Simulation summary

PBE+U gives AgO8VW2 [C2/c] a largest on-site spin moment of 1.870 Bohr magnetons.

HSE06 gives Sr2GaMnO5F [Pmmm] (+1.5% shear strain between [100] and [001]) (remark: not the ground state) a largest on-site spin moment of 2.529 Bohr magnetons.

PBE gives Au7Cu19Fe2 [P4mm] a largest on-site spin moment of 2.840 Bohr magnetons.

LDA gives HfMoO8Ti2 [C222] a largest on-site spin moment of 0.903 Bohr magnetons.